formula & space group & system & functional & remark & formation energy E_f [eV] \\
\hline
Ag2SnSbTe4 & P2/m & neutral Te-on-Sb antisite, 32-atom cell, from the pure elements & r2SCAN meta-GGA & - & 0.58 \\
KMnF2Cl2 & C2/m & neutral F vacancy, 24-atom cell, from the pure elements & r2SCAN+rVV10 & not the ground state; doubtful: it includes the strain energy of another functional's geometry & 3.43 \\
monoclinic sodium thallium cadmium telluride (NaTlCdTe₂) & C2/m, monoclinic & neutral thallium vacancy, 30-atom supercell, elemental reference states & HSE06 hybrid DFT & doubtful: it includes the strain energy of another functional's geometry & 1.48 \\
Hg2Zn4S3Se3 & P1 & neutral S interstitial, 24-atom cell, from the pure elements & TM & doubtful: it includes the strain energy of another functional's geometry & 1.18 \\
trigonal sodium thorium fluoride (Na₂ThF₆) & P3̄1m, trigonal & neutral fluorine vacancy, 27-atom supercell, elemental reference states & mBEEF & doubtful: it includes the strain energy of another functional's geometry & 6.82 \\
tetragonal rubidium silver bromide (RbAgBr₃) & I4/m, tetragonal & neutral oxygen interstitial, 30-atom supercell, elemental reference states & MACE-MPA-0 (machine-learned potential) & - & 0.49 \\
monoclinic Ag-Cu-Al compound Ag₅Cu₆Al & Cm, monoclinic & neutral silver vacancy (next to 7 Ag and 6 Cu), 36-atom supercell, elemental reference states & DFT (PBEsol) & - & 1.27 \\
cubic BaF₂ & - & neutral helium interstitial, in the barium-rich limit, using a cell of 24 atoms & AM05 & doubtful: it includes the strain energy of another functional's geometry & 0.24 \\
trigonal cadmium mercury zinc selenide (Cd₄HgZnSe₆) & P3m1, trigonal & neutral cadmium-on-mercury antisite defect, 48-atom supercell, elemental reference states & PET-OMAD-S (machine-learned potential) & - & -0.74 \\
monoclinic silver indium tin antimonide (Ag₁₀In₃SnSb₂) & Pm, monoclinic & neutral oxygen interstitial, 32-atom supercell, elemental reference states & r2SCAN+D3(BJ)-ATM & doubtful: it includes the strain energy of another functional's geometry & -1.19 \\
monoclinic indium aluminum phosphide (In₃Al₂P₅) & Cm, monoclinic & neutral aluminum vacancy (site 1 of 2), 30-atom supercell, elemental reference states & r2SCAN meta-GGA & - & 4.65 \\
Ba2FeTaO6 & Fm-3m & neutral Fe-on-Ta antisite, 40-atom cell, from the pure elements & AM05 & not the ground state; doubtful: it includes the strain energy of another functional's geometry & 6.93 \\